{"formula": "SiO2-covered Si3N4", "case": "N dangling bond (backed by two Si) with Se in place of the N (charge +2; 5.3 Å into the amorphous Si3N4 from the interface; nearest its centre are Se at 0.0 Å, N at 1.9 Å and Si at 2.3 Å) in a stack", "xc": "PBEsol on HSE06 geometries", "remark": "atoms' shifts narrowly missed their lab check; one small model of the interface", "initial-state N 1s binding-energy shift caused by the defect (one atom 3.5 Å from the defect's centre, the higher in value of 2 sorts there) [eV]": 1.32, "initial-state N 1s binding-energy shift caused by the defect (one atom 3.6 Å from the defect's centre) [eV]": 0.83, "initial-state Si 2p binding-energy shift caused by the defect (one atom 3.6 Å from the defect's centre) [eV]": 0.83}
{"formula": "restructured, hydroxylated tetragonal-phase SrTiO3(001) slab, SrO-terminated, with OH bridging pairs of Sr and lattice OH, 6.6 OH per square nanometre swapped for Cl", "case": "removal of one surface atom as SrCl2(g), surface area of 1.21 nm² per cell", "xc": "RPBE//r2SCAN+rVV10", "remark": "not checked against measurements; a rebuilt layer, which a real surface needn't reach; an upper bound", "removal energy (at the easiest site found, with any ligands taken from the surface) [eV]": 2.47}
{"formula": "zinc-blende SiGe", "case": "Cr_{Si} center, an ordered alloy, charge 0, spin 1, about Td symmetry, nucleus: Si with 4 Ge at 2.40 Å, 5.53 Å from the atom with the most spin, mean of 6 alike", "xc": "HSE06", "remark": "may be spin-contaminated; the isotropic part lacks core polarization", "principal ²⁹Si hyperfine value (smallest in size) [MHz]": -0.05, "principal ²⁹Si hyperfine value (middle in size) [MHz]": -0.12, "principal ²⁹Si hyperfine value (largest in size) [MHz]": -0.54}
{"formula": "monoclinic ZrO2", "case": "(C_{O} + Mg_{Zr}) complex, lowest-energy configuration for each charge state", "xc": "HSE06", "remark": "not checked against measurements", "relaxation volume (charge +4, Fermi level at the valence band top) [Å³]": 12.5, "relaxation volume (charge +4, Fermi level at the conduction band bottom) [Å³]": 10.2, "slope of the formation energy with tensile biaxial strain in the (001) plane (charge +4, Fermi level at the valence band top) [meV/%]": -60, "slope of the formation energy with tensile strain under uniaxial stress along [100] (charge +4, Fermi level at the valence band top) [meV/%]": 38}
{"formula": "4H-SiC", "sg": "P63mc", "case": "C on Si's site next to F on C's site, on the hexagonal site of Si and the quasi-cubic site of C, net spin 0 μB at charge +3 and 1 μB at charge +2, in a metastable form at charge +3", "xc": "HSE06", "remark": "such barriers missed their lab check, and real ones can be far lower", "classical capture barrier from the configuration-coordinate curves (hole capture at charge +2) [eV]": 0.18, "Marcus capture barrier (hole capture at charge +2) [eV]": 0.20}
{"formula": "non-crystalline In–Ga–Zn oxide with [In]:[Ga]:[Zn] = 4:1:1", "case": "O atom (bonded to 1 In and 2 Ga at 1.87 to 2.22 Å), quenched sample no. 6, free of defects", "xc": "HSE06 on r2SCAN geometries", "remark": "such values missed their lab check; a learned potential made the glass", "quadrupole coupling C_Q of ¹⁷O [MHz]": 5.27}
{"formula": "HfZrO4", "sg": "#7", "case": "Zn_{Hf} center, total magnetic moment 1 μB for q = -1 and 0 μB for q = -2", "xc": "HISS", "remark": "one charge is never the lowest (negative U); the host also self-traps holes; such values missed their lab check", "vertical emission energy if radiative (hole capture at charge -2) [eV]": 0.13, "vertical photoionization energy (hole release from charge -1) [eV]": 3.15}
{"formula": "hydroxylated α-Al2O3(0001) surface with 15.3 bridging OH groups per nm²", "case": "band of the Al-O stretch of O bonded to two Al and Hf (mixed with the Hf-O stretch of O bonded to two Al and Hf; one mode per cell) at the reacting site before the step O-H* + O-Hf(OH)3* → (O)2Hf(OH)2* + H2O (earlier: HfCl4 binds at O-H and loses Cl as HCl, then H2O replaces the grafted group's Cl with OH, releasing HCl (three times)), in-plane cell area of 1.4 nm²", "xc": "rev-vdW-DF2", "mean length of the stretching bonds [Å]": 1.811}
{"formula": "NiCl2(ads) → NiCl(ads) + Cl(ads) on Si-terminated NiSi2(111) at an Cl precoverage of 8.7 nm⁻²", "case": "in-plane cell area 1.15 nm²", "xc": "rev-vdW-DF2", "remark": "this method missed its lab check on clean surfaces' barriers; the surface itself rearranges; the saddle has no imaginary mode on a rigid slab", "activation barrier from the adsorbed reactant [eV]": 0.54}
{"formula": "the second transition state in the aqueous cleavage of the Si-N bond of Si(NH2)2(OH)-NHSiH3 (a cluster model of silicon nitride) by OH⁻", "case": "4 further explicit waters, etchant at 1 mol/L, associative path; at this point: H transfer", "xc": "B3LYP-D4/C-PCM", "Si-N distance (bond to the leaving group) [Å]": 1.752, "magnitude of the imaginary frequency [cm-1]": 912}
{"formula": "F/Pd(111) with 3.8 F atoms nm⁻² adsorbed on the originally clean surface", "case": "reaction 1/2 F2(g) → F(surface), surface area of 0.79 nm² per cell", "xc": "r2SCAN+rVV10", "remark": "this method missed its lab check; its electronic state is in doubt; r2SCAN+rVV10's magnetism here may be an artefact", "mean reaction energy (from zero up to this coverage) [eV]": -2.52, "mean reaction energy (from 1.3 per nm² up to this coverage) [eV]": -2.53}
{"formula": "BN", "sg": "F-43m", "case": "Fe on B's site, charge 0, spin 5/2, about Td symmetry, nucleus: B with 4 N at 1.53 to 1.58 Å, 2.61 Å from the atom with the most spin, mean of 12 alike", "xc": "HSE06", "quadrupole coupling eQVzz/h of ¹¹B [MHz]": 0.26, "field-gradient asymmetry η": 0.75, "net spin on the atom (in its Voronoi cell) [electrons]": 0.012, "net s spin on the atom (in its PAW sphere) [electrons]": 0.002, "net p spin on the atom (in its PAW sphere) [electrons]": 0.003}
{"formula": "Nb2N", "sg": "#162", "case": "Pd_{N} center, lowest of the nonequivalent sites, elemental-reference or zero-vacancy-energy bounds for the rich limits, equilibrium with other compounds disregarded", "xc": "RPBE on r2SCAN geometries", "remark": "not checked against measurements", "solution energy (Nb-rich, Pd from bulk Pd) [eV]": 4.02, "solution energy (N-rich, Pd from bulk Pd) [eV]": 6.46}
{"formula": "sphalerite ZnTe", "case": "K_{i} center", "xc": "DD-RSH-CAM", "remark": "the carriers may be the host's own; a lower state may be missing; a further charge may be stable; this method missed its lab check", "only stable charge [e]": 1}
{"formula": "monoclinic HfO2", "sg": "P21/c", "case": "Nb on Hf's site next to interstitial O, charge -2, spin 1/2, about C1 symmetry, nucleus: Hf with 8 O at 2.07 to 2.53 Å, 3.37 Å from the atom with the most spin", "xc": "PBEsol on HSE06 geometries", "net spin on the atom (in its Voronoi cell) [electrons]": 0.007}
{"formula": "HfO2 on Si(001)", "case": "O atom (bonded to 3 Hf at 1.95 to 2.78 Å; 2.6 Å from the defect's centre; 7.2 Å into the amorphous HfO2 from the interface) at an O vacancy (charge +2; 5.3 Å into the amorphous HfO2 from the interface) in a stack", "xc": "HSE06 ΔSCF", "remark": "atoms' shifts narrowly missed their lab check; one small model of the interface; includes a wider rearrangement of the stack; atoms move off their sites; the defect has rebonded away from its first site; not converged with the cell's size", "core-level O 1s binding-energy shift (relative to the mean line inside the amorphous HfO2 without the defect) [eV]": 0.01}
{"formula": "reaction Ru(acac)2(CO)2* → Ru(acac)2(CO)* + CO* on Ru(0001) precovered with 5.0 O per nm²", "case": "1.59 nm² cell, acac: acetylacetonate", "xc": "r2SCAN+rVV10//rev-vdW-DF2", "remark": "the same calculation in rev-vdW-DF2 missed its lab check on clean surfaces' barriers; any barrier to entering the layer is left out", "energy of the transition state relative to the gas-phase reactant [eV]": -2.92}
{"formula": "interstitial In near the a-Al2O3/a-InGaZn4O7 interface", "case": "0.7 Å into the amorphous InGaZn4O7 from interface 2, bonded to 5 O at charge +3, bonded to 5 O at charge +1, Fermi level at the VBM of amorphous InGaZn4O7, against tetragonal In", "xc": "HISS", "remark": "one site in one model; includes a wider rearrangement of the stack; the defect moves or rebonds away from this site; a hybrid's energy for a metal is a doubtful reference; not checked against measurements", "formation energy (charge +2) [eV]": -4.84, "formation energy (charge +1) [eV]": -1.71}
{"formula": "non-crystalline In–Ga–Zn oxide with [In]:[Ga]:[Zn] = 1:2:1", "case": "Ga atom (bonded to 5 O at 1.89 to 2.06 Å), quenched sample no. 8, free of defects", "xc": "r2SCAN", "remark": "such values missed their lab check; a learned potential made the glass", "quadrupole coupling C_Q of ⁷¹Ga [MHz]": 8.7, "field-gradient asymmetry η": 0.32}
{"formula": "Ga2O3 in the amorphous phase", "case": "H atom (neighbours Ga at 1.54 Å (which has 3 O); nearest O at 2.46 and 2.55 Å) at an O vacancy holding one H (charge +1; as H on metal; the missing O was bonded to 3 Ga; nearest metals Ga at 1.8 Å, Ga at 2.1 Å, Ga at 2.4 Å, Ga at 3.2 Å and Ga at 3.5 Å)", "xc": "HSE06 on r2SCAN geometries", "remark": "such values missed their lab check, which had only other elements; a learned potential made the glass", "quadrupole coupling C_Q of ²H [MHz]": 0.081, "field-gradient asymmetry η": 0.03}
{"formula": "OH⁻-mediated Si–O bond scission in aqueous SiF3-OZr(OH)3 (a molecular model of zirconium silicate)", "case": "with 3 extra explicit water molecules and 1 M etchant, via an associative route", "xc": "ωB97M-V/C-PCM//B3LYP-D4", "remark": "this method missed its lab check; the change with temperature is unreliable; the metal has fewer neighbors than in many solids, so may react far more easily than its film; the metal may hold too few waters; forms with a further bridge, which can be much lower, were left out", "log10 of the Eyring rate per bond in s⁻¹ (80 °C, 1 mol/L of etchant)": 5.9}
{"formula": "hydroxylated anatase TiO2(001) at a terminal OH coverage of 4.7 nm⁻²", "case": "O atom (in C11H18OTi; bonded to C and Ti) of the adsorbed product of the step O-H* + O-Ti(C5Me5)(OMe)2* → (O)2Ti(C5Me5)(OMe)* + MeOH (earlier: Ti(C5Me5)(OMe)3 binds at O-H and loses OMe as MeOH), adsorbed at a surface density of 0.78 × 10¹⁴ per cm²", "xc": "PBEsol ΔSCF on r2SCAN+rVV10 geometries", "remark": "not checked against measurements; the real surface's full reconstruction is left out; the product may have lower forms", "core-level O 1s binding-energy shift (relative to O bonded to C and Ti in gaseous Ti(C5Me5)(OMe)3) [eV]": 0.58}
{"formula": "Si(110), with one H on each top Si atom", "case": "ordered monolayer of the alkyne C6H10 (Si-H* + R-C≡CH → Si-CH=CHR*, R = butyl), 3.19 molecules per nm², 2 per cell", "xc": "optB88-vdW on rev-vdW-DF2 geometries", "remark": "this kind of calculation missed its lab check; such changes were mostly too negative", "change in work function on coating (the step in the vacuum level, with no band bending) [eV]": -0.75}
{"formula": "amorphous oxide of In and Zn in the atomic ratio 2:1", "case": "O atom (bonded to 1 In and 3 Zn at 2.00 to 2.09 Å), quenched sample no. 7, free of defects", "xc": "HSE06 on r2SCAN geometries", "remark": "such values missed their lab check; a learned potential made the glass", "quadrupole coupling C_Q of ¹⁷O [MHz]": 4.31}